Simulation summary

1T-silicon ditelluride, Re_Si defect, 25% Re by HSE06 → density of states within about 0.4 eV of the Fermi level 0.535 states/eV per atom
CoPtCu2 (I-4m2), (100) surface, 7.4 Å film by r2SCAN → work function 4.75 eV
NdScO3 (Pnma), (001) surface, 11.1 Å film by rigid-ion Morse (force field) → surface energy 1.46 J/m2
monoclinic Zr2N2O (No. 12), (0 0 1) slab, 12.2 Å film by r2SCAN+D3(BJ)-ATM → electron affinity 3.27 eV